First-principles data

| crystal | symmetry | method | ΔE_f [eV atom⁻¹] |
|---|---|---|---|
| Al2Ti5N3 | R-3m | r2SCAN | -1.42 |
| Th2CN | R-3m | r2SCAN | -1.10 |
| CaCuN | P42/mmc | r2SCAN+rVV10 | -0.69 |
| K2SrBr3Cl | Pnnm | r2SCAN | -2.26 |
| PdTlBi2 | P4/nmm | r2SCAN | -0.03 |
| FeNiSi | Pnma | r2SCAN | -0.35 |
| LaPtZn | Pnma | r2SCAN | -0.98 |
| Zr5Sn13O36 | P-1 | r2SCAN | -2.35 |